Calculated properties

crystal & space group & theory & heat of formation [eV atom⁻¹] \\
\hline
intermetallic K$_4$CdBi$_2$ & R$\bar{3}$m & PET-OMat-S (machine-learned potential) & -0.4 \\
intermetallic TaWAl & Fmm2 & r2SCAN meta-GGA & -0.1 \\